formula	space group	case	theory	remark	lowest resonant phonon-scattering frequency, sharp or broad, from the scattering phase shifts [THz]
4H-carborundum	P6₃mc	O_C, 4H, C(h) site, q = 0, O off-center	PBEsol (partly with r²SCAN force constants) + T-matrix	not checked against measurements; from a small supercell, whose images affect the defect strongly	4.7